W in Pm-3n, P trapped at a vacancy, the lowest of the inequivalent W sites, P next to 10 W by r²SCAN → Bader charge on P -0.88 e, volume of the P atom's Bader basin 15.4 Å3